Crystal & Space group & Functional & Remark & Energy of formation [eV/atom] \\
\hline
SnCdPb₂Te₄ & R3m & LDA & doubtful: it includes the strain energy of another functional's geometry & -0.3 \\
Pb3Zn4S7 & Cm & HSE06 & - & -0.7 \\
SnNiCl₆ & R3̄ & SCAN+rVV10 & doubtful: it includes the strain energy of another functional's geometry & -1.1 \\
Pt₂Mg₄YSr & Amm2 & r2SCAN+SOC & doubtful: it includes the strain energy of another functional's geometry & -0.7 \\